First-principles data

Task: estimate the DFT (r2SCAN) result for neutral antisite Mg on the Bi sublattice (Mg$_\text{Bi}$) in Mg$_{4}$Bi$_{3}$ (space group I$\bar{4}$3d) (supercell of 28 atoms).
Answer: density of states within about 0.4 eV of the Fermi energy 0.301 states/eV per atom

Q: What does HSE12s give for an Ir substitutional on Co (Ir$_\text{Co}$) in L12 VCo$_{3}$ (1-in-24 replacement)?
A: The density of states within about 0.4 eV of the Fermi energy is 0.368 states/eV per atom.

Task: estimate the TM result for YRhBC (space group P4/nmm).
Answer: density of states within about 0.4 eV of the Fermi energy 0.461 states/eV per atom

Task: estimate the DFT (PBEsol) result for Ti$_{3}$Ag$_{4}$ (space group I4/mmm).
Answer: density of states within about 0.4 eV of the Fermi energy 0.662 states/eV per atom, spin polarisation near the Fermi level 6.99 % and highest spin magnetic moment among all atomic sites 0.450 μ_B

Q: What does DFT (r2SCAN) give for a vanadium substitutional on Nb in Z phase (NbCrN) (25% V doping)?
A: The density of states within about 0.4 eV of the Fermi energy is 0.423 states/eV per atom.

Q: What does DFT (PBEsol) give for Co substituting for Ni in Ca3PtPd2Ni6 (space group C2/m) (1 in 18) (remark: doubtful: it relaxed to a cell whose proportions differ from the given one's by over 8%)?
A: The density of states within about 0.4 eV of the Fermi energy is 0.994 states/eV per atom, the spin polarisation near the Fermi level is -20.47 %, the total magnetic moment per cell is 5.845 μ_B and the highest spin magnetic moment among all atomic sites is 1.493 μ_B.

Q: What does DFT (PBEsol) give for PdZn$_{5}$ (space group Amm2)?
A: The density of states within about 0.4 eV of the Fermi energy is 0.255 states/eV per atom.

Task: estimate the hybrid DFT (HSE06) result for a Cu substitutional on Ir (Cu$_\text{Ir}$) in Sc$_{3}$Ir$_{3}$Ge$_{2}$Si (space group P31m) (1-in-9 replacement).
Answer: density of states within about 0.4 eV of the Fermi energy 0.253 states/eV per atom

Task: estimate the DFT (PBEsol) result for a neutral B interstitial (B$_\text{i}$) in BaRh$_{2}$B$_{2}$ (space group I4/mmm) (supercell of 25 atoms).
Answer: density of states within about 0.4 eV of the Fermi energy 0.339 states/eV per atom

Q: What does vdW-DF-cx give for a Ti substitutional on Nb (Ti$_\text{Nb}$) (site 2 of 2) in NbIr (space group Pmma) (1-in-12 replacement)?
A: The density of states within about 0.4 eV of the Fermi energy is 0.863 states/eV per atom.

Task: estimate the r2SCAN+SOC result for a neutral Al vacancy (V$_\text{Al}$) (next to 7 Mo and 5 Nb) in Nb$_{5}$Mo$_{7}$Pt$_{2}$Al$_{2}$ (space group Pm) (supercell of 32 atoms).
Answer: density of states within about 0.4 eV of the Fermi energy 0.916 states/eV per atom

Task: estimate the optPBE-vdW result for a neutral interstitial H atom (H$_\text{i}$) in ScZn$_{2}$Ge (space group P4/mmm) (supercell of 32 atoms).
Answer: density of states within about 0.4 eV of the Fermi energy 0.309 states/eV per atom

Task: estimate the optPBE-vdW result for La$_{6}$Sc$_{3}$Pd$_{2}$Ir$_{10}$Sb$_{9}$ (space group C2) (intermediate pair).
Answer: density of states within about 0.4 eV of the Fermi energy 0.689 states/eV per atom

Task: estimate the DFT (PBEsol) result for Si$_{5}$CGe$_{4}$ (space group P1).
Answer: density of states within about 0.4 eV of the Fermi energy 0.069 states/eV per atom

Task: estimate the r2SCAN+rVV10 result for a Co substitutional on Zr (Co$_\text{Zr}$) (3-fold site) in hexagonal ZrO (1-in-18 replacement).
Answer: density of states within about 0.4 eV of the Fermi energy 0.217 states/eV per atom

Task: estimate the mBEEF result for Ti2Pt2SSe7 (space group P3m1).
Answer: density of states within about 0.4 eV of the Fermi energy 0.300 states/eV per atom

Q: What does DFT (r2SCAN) give for LaZnSi (space group P6$_{3}$/mmc)?
A: The density of states within about 0.4 eV of the Fermi energy is 0.561 states/eV per atom.

Q: What does rVV10 give for GaSnTe (space group C2/m)?
A: The density of states within about 0.4 eV of the Fermi energy is 0.182 states/eV per atom, the modulus of rigidity (Hill average) is 12.64 GPa, the Hill-averaged Young's modulus is 32.89 GPa and the Voigt-Reuss-Hill Poisson ratio ν$_{VRH}$ is 0.301.

Task: estimate the DFT (PBEsol) result for an Al substitutional on Ga (Al$_\text{Ga}$) in La$_{3}$Ni$_{4}$Ga$_{2}$ (space group C2/m) (1-in-6 replacement).
Answer: density of states within about 0.4 eV of the Fermi energy 0.785 states/eV per atom

Task: estimate the DFT (r2SCAN) result for an Al substitutional on Ge (Al$_\text{Ge}$) (next to 4 Ge and 4 Zr) in ZrAuGe$_{2}$ (space group P4/nmm) (1-in-16 replacement).
Answer: density of states within about 0.4 eV of the Fermi energy 0.422 states/eV per atom

Task: estimate the rVV10 result for a Cl substitutional on S (Cl$_\text{S}$) (site 6 of 8) in Ta$_{2}$WMoS$_{8}$ (space group P3m1) (1-in-32 replacement).
Answer: density of states within about 0.4 eV of the Fermi energy 0.398 states/eV per atom

Task: estimate the HISS result for a Mg substitutional on Co (Mg$_\text{Co}$) in D019 WCo$_{3}$ (1-in-18 replacement) (remark: doubtful: the cells may be in different spin or electronic states, so their differences needn't come from the stated change).
Answer: density of states within about 0.4 eV of the Fermi energy 0.378 states/eV per atom and spin polarisation near the Fermi level 28.24 %

Task: estimate the BEEF-vdW result for Zn substituting for Pt (site 1 of 2) in V5RhPt4 (space group P4/mmm) (25% Zn).
Answer: density of states within about 0.4 eV of the Fermi energy 0.939 states/eV per atom

Task: estimate the r2SCAN-L result for a Pt substitutional on Ni (Pt$_\text{Ni}$) (11-fold site) in Ni$_{5}$Si$_{2}$ (space group P2/m) (1-in-20 replacement).
Answer: density of states within about 0.4 eV of the Fermi energy 0.601 states/eV per atom